DFT results

[HSE] Ba4PtTi3O12 in R-3m: calculated VBM–CBM gap = 3.2 eV
[r²SCAN] Ca10AlTi8NbSi10O50 in P-1: bulk modulus K = 134 GPa
[r²SCAN] GaCo3Mn2(001) slab in Cmmm: surface formation energy = 2.0 J/m^2
[PET-MAD] WTiB(010) slab in Cmcm: adsorption energy of intact CO from a machine-learned potential, with geometries optimized by the same potential = -3.94 eV